monoclinic CdSn$_{5}$Te$_{2}$S$_{4}$ (No. 12) / SCAN (remark: doubtful: it includes the strain energy of another functional's geometry) / ΔH$_{f}$ -0.31 eV per atom
trigonal Ti$_{9}$Al$_{3}$C$_{2}$N (No. 164) / DFT (PBEsol) / ΔH$_{f}$ -0.79 eV per atom
tetragonal BaYPt$_{2}$ (No. 123) / DFT (PBEsol) / ΔH$_{f}$ -0.93 eV per atom
triclinic CuClI (No. 2) / DFT-LDA (remark: doubtful: it includes the strain energy of another functional's geometry) / ΔH$_{f}$ -0.56 eV per atom
rhombohedral LaY$_{4}$Al$_{2}$ (No. 166) / r2SCAN+SOC / ΔH$_{f}$ -0.25 eV per atom
monoclinic HfScZr$_{6}$Sb$_{4}$P$_{4}$ (No. 8) / hybrid DFT (HSE06) (remark: doubtful: it includes the strain energy of another functional's geometry) / ΔH$_{f}$ -1.30 eV per atom
orthorhombic VGa$_{2}$ (No. 70) / DFT (PBEsol) / ΔH$_{f}$ -0.08 eV per atom
cubic MgZrRhIn (No. 216) / vdW-DF-C09 (remark: doubtful: it includes the strain energy of another functional's geometry) / ΔH$_{f}$ -0.47 eV per atom
MoRu2Al (P4/mmm) / vdW-DF3-opt1 (remark: doubtful: it includes the strain energy of another functional's geometry) / ΔH$_{f}$ -0.35 eV per atom
TiNb2V (F-43m) / SevenNet-0 (machine-learned potential) / ΔH$_{f}$ 0.06 eV per atom
orthorhombic Pt$_{3}$Sb$_{2}$ (No. 72) / DFT (PBEsol) / ΔH$_{f}$ -0.35 eV per atom
AgInO₈SSe (Cm) / hybrid DFT (HSE06) / ΔH$_{f}$ -1.13 eV per atom
Cd3Al2GaAs3Se3 (Cm) / DFT (r2SCAN) / ΔH$_{f}$ -0.64 eV per atom
LaSc5Rh4 (P4/mmm) / r2SCAN+SOC (remark: doubtful: it includes the strain energy of another functional's geometry) / ΔH$_{f}$ -0.85 eV per atom
tetragonal Pt$_{2}$NiZn (No. 139) / hybrid DFT (HSE06) (remark: doubtful: it includes the strain energy of another functional's geometry) / ΔH$_{f}$ -0.56 eV per atom
orthorhombic ordered Ni$_{2}$Ge$_{0.5}$Si$_{0.5}$ (No. 31) / DFT (PBEsol) / ΔH$_{f}$ -0.49 eV per atom
rhombohedral Ba$_{4}$IrS$_{6}$ (No. 167) / DFT (r2SCAN) / ΔH$_{f}$ -1.82 eV per atom
HfSnTaSe6 (R3) / rev-vdW-DF2 / ΔH$_{f}$ -0.79 eV per atom
tetragonal ZrW$_{2}$MoN$_{2}$ (No. 99) / PET-MAD-S 1.6 (machine-learned potential) / ΔH$_{f}$ -0.21 eV per atom
orthorhombic Hf$_{3}$SiC (No. 63) / r2SCAN+SOC (remark: doubtful: it includes the strain energy of another functional's geometry) / ΔH$_{f}$ -0.89 eV per atom
monoclinic Ta$_{2}$PtPd$_{4}$ (No. 12) / TM (remark: doubtful: it includes the strain energy of another functional's geometry) / ΔH$_{f}$ -0.49 eV per atom
hexagonal La$_{3}$Rh$_{2}$CuIn$_{3}$ (No. 189) / r2SCAN+SOC / ΔH$_{f}$ -0.72 eV per atom
GeSbF5 (P1) / vdW-DF3-opt2 (remark: doubtful: it relaxed to a cell whose proportions differ from the given one's by over 8%) / ΔH$_{f}$ -2.31 eV per atom
rhombohedral Cs$_{3}$K$_{3}$TeS$_{2}$Se$_{3}$ (No. 146) / hybrid DFT (HSE06) / ΔH$_{f}$ -1.02 eV per atom
Sc₃SeTeS (C2/c) / PET-OMAD-S (machine-learned potential) / ΔH$_{f}$ -1.61 eV per atom
RhPt5 (P4/mmm) / DFT (r2SCAN) / ΔH$_{f}$ -0.01 eV per atom
triclinic BaSiTe$_{3}$ (No. 2) / PBEsol+D3(BJ) (remark: doubtful: it includes the strain energy of another functional's geometry) / ΔH$_{f}$ -0.64 eV per atom
monoclinic SnGe$_{4}$Si$_{7}$ (No. 8) / WC (remark: doubtful: it includes the strain energy of another functional's geometry) / ΔH$_{f}$ 0.07 eV per atom
Hf2GaN (R-3m) / mBEEF (remark: doubtful: it includes the strain energy of another functional's geometry) / ΔH$_{f}$ -1.14 eV per atom
Sr2Ca2Zn3 (R-3m) / PET-OMat-S (machine-learned potential) / ΔH$_{f}$ -0.15 eV per atom
monoclinic AlIn$_{4}$GaP$_{4}$As$_{2}$ (No. 8) / LAK (remark: doubtful: it includes the strain energy of another functional's geometry) / ΔH$_{f}$ -0.48 eV per atom
Mg4ZnSTe2Se2 (P1) / hybrid DFT (HSE06) / ΔH$_{f}$ -1.16 eV per atom